Calculated properties

rutile O2Ti [P42/mnm], In dopant on a Ti site | HSE06 | indium displacement from the lattice site in the +1 charge state: 0.12 Å